Computed values

SrSb2Te4 (P21/m), spin-paired calculation / r2SCAN meta-GGA / crystallographic density D_x 5.37 g/cm^3 / cohesive energy 2.90 eV/atom
Ru3Si (Pnma) / r2SCAN meta-GGA / crystallographic density D_x 10.36 g/cm^3 / formation energy ΔE_cp relative to the most competing phases 160 meV/atom / cohesive energy 6.06 eV/atom / electronic DOS g(E_F) 0.88 per eV per atom
BiNiO2F (Cc) / r2SCAN+rVV10 / crystallographic density D_x 8.31 g/cm^3 / formation energy ΔE_cp relative to the most competing phases 93 meV/atom / cohesive energy 4.41 eV/atom
Ti3MnRu2O (Fd-3m) / r2SCAN meta-GGA / crystallographic density D_x 7.46 g/cm^3 / formation energy ΔE_cp relative to the most competing phases 186 meV/atom / cohesive energy 5.77 eV/atom / electronic DOS g(E_F) 0.76 per eV per atom
NbRuIn2Sn3 (P-421m) / r2SCAN meta-GGA / crystallographic density D_x 8.39 g/cm^3 / formation energy ΔE_cp relative to the most competing phases 126 meV/atom / cohesive energy 3.95 eV/atom / electronic DOS g(E_F) 0.49 per eV per atom
CrFeGe (P-3m1) / r2SCAN meta-GGA / crystallographic density D_x 7.79 g/cm^3 / formation energy ΔE_cp relative to the most competing phases 62 meV/atom / cohesive energy 3.99 eV/atom / electronic DOS g(E_F) 0.53 per eV per atom
ScAlSiO5 (P-1) / r2SCAN meta-GGA / crystallographic density D_x 3.63 g/cm^3 / formation energy ΔE_cp relative to the most competing phases 55 meV/atom / cohesive energy 6.66 eV/atom
TaCoSi2 (P1) / r2SCAN meta-GGA / crystallographic density D_x 9.58 g/cm^3 / formation energy ΔE_cp relative to the most competing phases 80 meV/atom / cohesive energy 5.98 eV/atom / electronic DOS g(E_F) 0.39 per eV per atom
YCuAlP (P4/nmm) / r2SCAN+rVV10 / crystallographic density D_x 4.59 g/cm^3 / formation energy ΔE_cp relative to the most competing phases 227 meV/atom / cohesive energy 4.77 eV/atom / electronic DOS g(E_F) 0.38 per eV per atom
RaAg2Au4 (Pnma) / r2SCAN meta-GGA / crystallographic density D_x 13.17 g/cm^3 / formation energy ΔE_cp relative to the most competing phases 63 meV/atom / cohesive energy 3.29 eV/atom / electronic DOS g(E_F) 0.25 per eV per atom
NiFeAl2S5 (Cm) / r2SCAN+rVV10 / crystallographic density D_x 3.58 g/cm^3 / formation energy ΔE_cp relative to the most competing phases 24 meV/atom / cohesive energy 4.54 eV/atom
Pb2TiO5 (P1) / r2SCAN+rVV10 / crystallographic density D_x 8.64 g/cm^3 / formation energy ΔE_cp relative to the most competing phases 43 meV/atom / cohesive energy 5.14 eV/atom / electronic DOS g(E_F) 0.03 per eV per atom
CuGaAlPN4 (I-4) / r2SCAN meta-GGA / crystallographic density D_x 5.06 g/cm^3 / formation energy ΔE_cp relative to the most competing phases 48 meV/atom / cohesive energy 4.81 eV/atom
RbLiFe2O4 (P6322) / r2SCAN+U / crystallographic density D_x 3.51 g/cm^3 / formation energy ΔE_cp relative to the most competing phases 23 meV/atom
Ag5AlS4 (Pc) / r2SCAN+rVV10 / crystallographic density D_x 5.84 g/cm^3 / formation energy ΔE_cp relative to the most competing phases 34 meV/atom / cohesive energy 3.58 eV/atom
Pu5AgHg2 (I4/mcm) / r2SCAN meta-GGA / crystallographic density D_x 12.94 g/cm^3 / formation energy ΔE_cp relative to the most competing phases 85 meV/atom / cohesive energy 2.63 eV/atom / electronic DOS g(E_F) 1.42 per eV per atom
LiCuIn2Te4 (P2221) / r2SCAN+rVV10 / crystallographic density D_x 5.42 g/cm^3 / formation energy ΔE_cp relative to the most competing phases 6 meV/atom / cohesive energy 3.17 eV/atom
KOsBeH7 (P-1) / r2SCAN meta-GGA / crystallographic density D_x 3.64 g/cm^3 / formation energy ΔE_cp relative to the most competing phases -56 meV/atom / cohesive energy 3.15 eV/atom
TaGa2Ge2 (P4mm), spin-paired calculation / r2SCAN meta-GGA / crystallographic density D_x 8.22 g/cm^3 / cohesive energy 4.22 eV/atom / electronic DOS g(E_F) 0.261 per eV per atom
Ba3ScInN4 (P-1) / r2SCAN meta-GGA / crystallographic density D_x 5.67 g/cm^3 / formation energy ΔE_cp relative to the most competing phases 145 meV/atom / cohesive energy 4.37 eV/atom
GaC3N5 (P1) / r2SCAN+rVV10 / crystallographic density D_x 2.37 g/cm^3 / formation energy ΔE_cp relative to the most competing phases 90 meV/atom / cohesive energy 5.66 eV/atom / electronic DOS g(E_F) 0.04 per eV per atom
SnTaO4 (C2/c) / r2SCAN+rVV10 / crystallographic density D_x 7.97 g/cm^3 / formation energy ΔE_cp relative to the most competing phases 2 meV/atom / cohesive energy 6.45 eV/atom
SmPtGeBr7 (C2/m) / r2SCAN+rVV10 / crystallographic density D_x 5.61 g/cm^3 / formation energy ΔE_cp relative to the most competing phases 40 meV/atom
Mn2O2(BO3) (Cmcm) / HSE06 hybrid DFT / crystallographic density D_x 4.28 g/cm^3 / formation energy ΔE_cp relative to the most competing phases 142 meV/atom
InWN3 (P21) / r2SCAN meta-GGA / crystallographic density D_x 5.96 g/cm^3 / formation energy ΔE_cp relative to the most competing phases 171 meV/atom / cohesive energy 5.10 eV/atom
AlBO3 (P-3m1) / r2SCAN meta-GGA / crystallographic density D_x 3.36 g/cm^3 / formation energy ΔE_cp relative to the most competing phases 274 meV/atom / cohesive energy 6.33 eV/atom
YNbO3 (Pnma) / r2SCAN meta-GGA / crystallographic density D_x 6.21 g/cm^3 / formation energy ΔE_cp relative to the most competing phases 237 meV/atom / cohesive energy 6.86 eV/atom
Zn2MoSiN4 (Pc) / r2SCAN meta-GGA / crystallographic density D_x 6.22 g/cm^3
MgMnScO4 (C2/c) / r2SCAN+U / crystallographic density D_x 3.92 g/cm^3 / formation energy ΔE_cp relative to the most competing phases 36 meV/atom
ScTa3 (P4/mmm) / r2SCAN meta-GGA / crystallographic density D_x 12.32 g/cm^3 / formation energy ΔE_cp relative to the most competing phases 45 meV/atom / cohesive energy 6.94 eV/atom / electronic DOS g(E_F) 1.21 per eV per atom
Ni2AlZr2N5 (Pc) / r2SCAN meta-GGA / crystallographic density D_x 6.02 g/cm^3 / formation energy ΔE_cp relative to the most competing phases 125 meV/atom / cohesive energy 5.87 eV/atom
iron disilicide (Pmmn) / r2SCAN meta-GGA / crystallographic density D_x 5.11 g/cm^3 / cohesive energy 4.67 eV/atom / electronic DOS g(E_F) 0.32 per eV per atom; vs observed: FeSi2 (β, orthorhombic, Cmce): density = 4.93 g/cm³ (X-ray)